Simulation summary

Hf3AlB8 (space group P6/mmm) (spin-orbit: if heavy) was studied in the Boltzmann equation for a metal (r2SCAN, scaled by Ziman's formula, with PBEsol's spin-orbit correction), where its phonon-limited resistivity at 77 K from the Ziman formula (r2SCAN, including any spin-orbit correction) equals 0.88 μΩ·cm.